First-principles data

FeSb₃ (Im3̄) was studied in DFT (PBE), where its mean density of states in a window of roughly ±0.4 eV centred on E_F equals 0.726 states/eV per atom, its spin polarisation in the vicinity of the Fermi level equals -60.64 % and its largest atomic spin magnetic moment equals 0.893 Bohr magnetons.
Within DFT (PBEsol), GaInP₂ (Cm) is found to have an enthalpy of formation of -0.29 eV atom⁻¹.
Within DFT (PBE), the (110) surface of SnGe (F-43m) (10.8 Å film, hydrogen-capped) is found to have an ionisation energy of 4.43 eV.
Within HSE06 hybrid DFT, a thin (101̄0)-oriented layer of Al₅GaN₆ (t_film ≈ 9 Å, surface ∥ parent {11-20}_hex, In replacing the outermost Al) is found to have an ionisation energy of 5.80 eV.
In₂SeS (Pmn2₁) was studied in DFT (PBE), where its aggregate shear-wave velocity V_S equals 1.668 km/s and its Debye temperature derived from elastic moduli equals 181.0 K.
Within DFT (PBEsol), the (100) surface of CoPtGeSi (P21) (8.9 Å film) is found to have a mean density of states in a window of roughly ±0.2 eV centred on E_F of 0.299 states/eV per atom.
P-site Ge (Ge_P) in Ga₃PAs₂ (Cm) (1 of 6 replaced) was studied in DFT (PBEsol) (remark: doubtful: it includes the strain energy of another functional's geometry), where its substitution energy E_sub equals 1.36 eV.
Within optB88-vdW, WC-type ZrS (P-6m2) is found to have a calculated E_g of 0.00 eV. Measurements on ZrS (NaCl type, Fm-3m) find a band gap of 0 eV (a metal, no gap).
Within HSE06 hybrid DFT, SnGe2SeTe2 (P3m1) is found to have a calculated E_g of 0.78 eV.
A (101) slab of ThCr2Si2-type Co₂LaP₂ (d_slab = 10.6 Å) was studied in DFT (PBE), where its calculated E_g equals 0.00 eV. In the lab, bulk Co2LaP2 (I4/mmm) shows a band gap of 0 eV (a metal, no gap).
Within HSE06@PBE, a (110) slab of Rb₂BrI (P4/mmm) (d_slab = 10.6 Å) is found to have an E_vac − E_CBM of 1.39 eV.
Cl substituting for S (site 8 of 8) in ZnS (P3m1) (12.5% Cl) was studied in RPBE (remark: doubtful), where its total spin magnetic moment of the cell equals 0.225 Bohr magnetons and its largest atomic spin magnetic moment equals 0.074 Bohr magnetons.
A (110) slab of B3 MgO (d_slab = 16.3 Å) was studied in rigid-ion Morse (force field), where its surface energy σ equals 1.28 J m-2. As measured, MgO (Fm-3m) has a mean surface energy of 1 J/m² (298 K).
A (110) slab of AlLiF₄ (P4̄3m) (d_slab = 11.7 Å) was studied in vdW-DF-cx, where its calculated direct band gap equals 6.560 eV.
Sn₂Cd₂As₃P (C2) was studied in DFT-LDA, where its enthalpy of formation equals -0.06 eV atom⁻¹.
Within DFT (PBEsol), Ta₂Ag₃NaSb₂O₁₂ (R3) is found to have an electron band mass of 0.48 m0.